{"compound": "dried amorphous SiO2, with strained, exposed Si and 1.4 free OH per nm²", "system": "Ta atom (bonded to 5 Cl, and to O of the surface) of intact adsorbed TaCl5, coverage 0.69 per nm²", "method": "PBEsol ΔSCF on r2SCAN+rVV10 geometries", "remark": "its lab check passed, but had no case like this; one small patch, and a learned potential made the glass; the surface is metastable, as it has a lower form; its calibration, in a metal, may not carry over; at best metastable, as a reacted form is lower; a bond of the surface opens; less sure for a transition metal in a compound", "Ta 4f7/2 core-electron binding energy (CEBE) from the adsorbate-free substrate's vacuum level on a scale anchored to one measured line [eV]": 30.90}
{"compound": "bare cubic TaN(100), distorted", "system": "surface Ta atom (bonded to 5 N, and to As of the adsorbate; 0.6 Å below the adsorbate-free surface's top heavy atom; one of 2 alike) beside reacted AsH3 (split into AsH2 (on Ta) and H (on Ta)), coverage 0.65 per nm²", "method": "RPBE ΔSCF on r2SCAN+rVV10 geometries", "remark": "its lab check passed, but had no case like this; the thin slab distorts; the surface is metastable, as it has a lower form; the slab is probably too thin, so it may be 0.4 eV off; its calibration, in a metal, may not carry over; other products may be lower", "tantalum 4f7/2 electron binding energy below the Fermi level after calibration against a single experimental peak [eV]": 23.59}